Calculated properties

bixbyite yttrium oxide, Zr_{Y}–Si_{Y}, charge -1, C1 symmetry, local vibrational mode: the 2nd highest of 2 found about its light atoms, mainly a stretch of O-Si by PBEsol at r²SCAN's lattice (remark: its lab check passed, but had no case like this) → harmonic wavenumber ν̃ 671 cm⁻¹
hydroxylated m-ZrO₂(001) with 7.5 bridging OH/nm², band of the Si-O stretch of O bonded to Si and two Zr (mixed with the skeletal bend at Si bonded to three C and O; one mode per cell) at the reacting site after the step O-H* + SiMe3(NMe2) → O-SiMe3* + HNMe2, cell covering 1.1 square nanometres by DFT (PBEsol) (remark: such values missed their lab check in r2SCAN+rVV10; the product may have lower forms) → band position (harmonic approximation) 856 cm⁻¹
NH₂/NH-terminated β-Si₃N₄(0001) (6.0 NH₂ nm⁻², 6.0 NH nm⁻²), band of the symmetric C-H stretch of CH2 bonded to two C (one mode per cell) at the reacting site after the step N-H* + Si(nPr)(OMe)3 → N-Si(nPr)(OMe)2* + MeOH, cell covering 1.5 square nanometres by rev-vdW-DF2 (remark: such values missed their lab check in r2SCAN+rVV10; the product may have lower forms) → band position (harmonic approximation) 2934 cm⁻¹
molybdenite (molybdenum disulfide) (No. 194), C_{S}–C_{S}, 2H polytype, at the measured lattice, charge 0, D3h symmetry, local vibrational mode: the highest of 5, shared by the defect's C and C by RPBE → harmonic wavenumber ν̃ 690 cm⁻¹
α-cristobalite SiO2(101) with 4.9 single silanols per nm², band of the bend of OH bonded to Si (the lower in wavenumber of 2 such; one mode per cell) at the reacting site after the step O-H* + SiMe3(NC4H8) → O-SiMe2(NC4H8)* + CH4, 1.6 nm² cell by DFT (PBEsol) (remark: such values missed their lab check in r2SCAN+rVV10; the product may have lower forms) → band position (harmonic approximation) 1071 cm⁻¹
hydroxylated monoclinic HfO₂(-111) with terminal and bridging OH densities of 2.3 and 2.3 nm⁻² respectively, band of the Mo-O stretch of OH bonded to Mo (one mode per cell) at the reacting site after the step O-MoO2Cl* + H2O → O-MoO2(OH)* + HCl (earlier: MoO2Cl2 binds at O-H and loses Cl as HCl), cell covering 1.3 square nanometres by rev-vdW-DF2 (remark: such values missed their lab check in r2SCAN+rVV10; the product may have lower forms) → band position (harmonic approximation) 700 cm⁻¹
Mo(110) with no preadsorbed species, band of the rock of CH3 bonded to Al (the lower in wavenumber of 2 such; one mode per cell) at the reacting site after the step AlMe2(OiPr) → AlMe(OiPr)* + Me*, cell covering 1.1 square nanometres by r²SCAN+rVV10 (remark: such values missed their lab check in r2SCAN+rVV10; the product may have lower forms) → band position (harmonic approximation) 606 cm⁻¹, harmonic frequency ω of the deuterated analog (D for H) 467 cm⁻¹
4H-silicon carbide, Ti_{Si}–Mg_{Si}, 4H polytype, charge 0, C1 symmetry, local vibrational mode: the 2nd highest of 4, mostly of atoms other than the defect's Mg, in a phonon gap by RPBE at r²SCAN's lattice (remark: its lab check passed, but had no case like this; the ground state's spin is unsure) → harmonic wavenumber ν̃ 656 cm⁻¹
dimerized Si(100)-(2×1) slab with one Si–OH and one Si–H bond per dimer (all Si–OH on the same side of the row), band of the Si-O stretch of OH bonded to Si (3 modes per cell) at the reacting site before the step O-H* + HfCl4 → O-HfCl3* + HCl, cell covering 1.2 square nanometres by r²SCAN+rVV10 → harmonic freq. (intensity-weighted avg.) 821 cm⁻¹, harmonic frequency ω of the deuterated analog (D for H) 831 cm⁻¹
Ru(0001) + 1/4 ML O (hcp hollows, 2×2), band of the wag of CH2 bonded to C and Ru (mixed with the bend of CH bonded to two C and Pt; one mode per cell) at the reacting site after the step Pt(MeCp)Me3 → C9H15Pt* + H* (Pt(MeCp)Me3 dissociates at a C-H bond of the ring's methyl), cell covering 1.0 square nanometres by DFT (PBEsol) (remark: such values missed their lab check in r2SCAN+rVV10; the product may have lower forms) → band position (harmonic approximation) 1036 cm⁻¹
germanium-I, Oᵢ–As_{Ge}, at the measured lattice, charge +1, C1 symmetry, local vibrational mode: the 2nd highest of 2 by HSE06 hybrid DFT → harmonic wavenumber for a supercell of 64 lattice sites with single-k-point sampling 439 cm⁻¹
wurtzite AlN (P63mc), Ga on Al's site next to interstitial N, charge -3, C1 but nearly Cs symmetry, local vibrational mode: the only one found about its light atoms, mainly a stretch of Al-N by RPBE at r²SCAN's lattice → harmonic wavenumber ν̃ 946 cm⁻¹
a-InGaZnO₄ (6.9 OH/nm²), band of the bend of OH bonded to two Zn (one mode per cell) at the reacting site after the step O-H* + O-SiH3* → (O)2SiH2* + H2 (earlier: SiH3(NiPr2) binds at O-H and loses NiPr2 as HNiPr2), cell covering 1.2 square nanometres by rev-vdW-DF2 (remark: such values missed their lab check in r2SCAN+rVV10; one small patch, and a learned potential made the glass; the product may have lower forms) → band position (harmonic approximation) 759 cm⁻¹
wurtzite gallium nitride (No. 186), Fᵢ–In_{Ga}, charge -1, Cs symmetry, local vibrational mode: the 3rd highest of 7 found about its light atoms, mostly of atoms other than the defect's F by RPBE at r²SCAN's lattice (remark: further local modes may be missing) → harmonic wavenumber ν̃ 784 cm⁻¹
monoclinic gallium oxide, S_{O}–Li_{Ga}, charge +2, at a 6-fold site of Ga and a 4-fold site of O, C1 but nearly Cs symmetry, local vibrational mode: the 2nd highest of 2, an asymmetric O-S-O stretch by r2SCAN meta-GGA (remark: its lab check passed, but had no case like this) → harmonic wavenumber ν̃ 867 cm⁻¹, ω_harm (³²S → ³⁴S at the defect S atom) 859 cm⁻¹
H-terminated diamond(111) (one H per surface C atom), band of the C-H stretch of CH bonded to three C (the lower in wavenumber of 2 such; one mode per cell) at the reacting site after the step C-H* + Hf(NMe2)4 → C-Hf(NMe2)3* + HNMe2, cell covering 0.9 square nanometres by DFT (PBEsol) (remark: the product may have lower forms) → band position (harmonic approximation) 2779 cm⁻¹
Ir(111) with no preadsorbed species, band of the C-C stretch of CH bonded to two C and Pt (mixed with the bend of CH bonded to two C and Pt; bend of CH bonded to two C, Ir and Pt; the highest in wavenumber of 3 such; one mode per cell) at the reacting site after the step Pt(MeCp)Me3 → C9H15Pt* + H* (Pt(MeCp)Me3 dissociates at a C-H bond of the ring's methyl), cell covering 1.0 square nanometres by DFT (PBEsol) (remark: such values missed their lab check in r2SCAN+rVV10; the product may have lower forms) → band position (harmonic approximation) 1380 cm⁻¹
hydroxylated α-Al2O3(0001), with 15.3 bridging OH per nm², band of the Al-O stretch of OH bonded to two Al (mixed with the Al-O stretch of OH bonded to two Al and Ti; the lower in wavenumber of 2 such; one mode per cell) at the reacting site after the step O-SiMe3* + TiCl4 → O-TiCl3* + SiMe3Cl (earlier: SiMe3(NMe2) binds at O-H and loses NMe2 as HNMe2), 1.4 nm² cell by rev-vdW-DF2 (remark: such values missed their lab check in r2SCAN+rVV10; the product may have lower forms; less sure, as it couples to atoms that were held) → band position (harmonic approximation) 621 cm⁻¹
Rh(111) with no preadsorbed species, band of the rock of CH3 bonded to N (the 3rd highest in wavenumber of 3 such; one mode per cell) at the reacting site after the step SiMe3(NMe2) → SiMe3* + NMe2*, cell covering 1.0 square nanometres by r²SCAN+rVV10 (remark: such values missed their lab check in r2SCAN+rVV10; the product may have lower forms) → band position (harmonic approximation) 1064 cm⁻¹, harmonic frequency ω of the deuterated analog (D for H) 820 cm⁻¹
2H-WSe2 (P63/mmc), N on Se's site next to Re on W's site, 2H polytype, at the measured lattice, charge 0, Cs symmetry, local vibrational mode: the 3rd highest of 4, mainly a stretch of Re-N by HSE06 hybrid DFT → harmonic wavenumber ν̃ 564 cm⁻¹